| Formula | Space group | Functional | Remark | E_f [eV per atom] |
|---|---|---|---|---|
| Na2CdGeO4 | I-4 | mBEEF | doubtful: it includes the strain energy of another functional's geometry | -1.83 |
| monoclinic Tl4ZnHgSn2S8 | P2, No. 3 | HSE | - | -0.44 |
| CuAg3Hf2P4 | Cm | PET-OMat-S (machine-learned potential) | - | -0.44 |
| La2NiGa6 | Fm-3m | GGA-PBEsol | - | -0.61 |
| trigonal WMo2CrN4 | P3m1, No. 156 | GGA-PBEsol | - | -0.56 |
| tetragonal Ta2MoGa | P4/mmm, No. 123 | rMS-RPBEl | doubtful: it includes the strain energy of another functional's geometry | -0.19 |
| hexagonal LaNi2In | P6_3/mmc, No. 194 | GAM | doubtful: it includes the strain energy of another functional's geometry | -0.20 |
| tetragonal HfPt2Au | P4/mmm, No. 123 | DFT-LDA | doubtful: it includes the strain energy of another functional's geometry | -0.83 |
| monoclinic Al3Ga2N3As2 | C2, No. 5 | MS-PBEl | - | -0.50 |
| rhombohedral Ti2VMo2 | R-3m, No. 166 | GGA-PBEsol | - | -0.08 |
| MoW3O8F8 | Imm2 | rev-vdW-DF2 | - | -2.49 |
| cubic MgRuRhSi | F-43m, No. 216 | r²SCAN+SOC | doubtful: it includes the strain energy of another functional's geometry | -0.63 |
| monoclinic Na2Ge2BiSbTe6 | Cm, No. 8 | GGA-PBEsol | - | -0.34 |
| trigonal Ti3TaSn2 | P-3m1, No. 164 | GGA-PBEsol | - | -0.36 |
| SrLa3Zn2 | P4/mmm | r²SCAN | - | -0.18 |
| HfNb2P | Cmcm | PET-OMat-S (machine-learned potential) | - | -0.76 |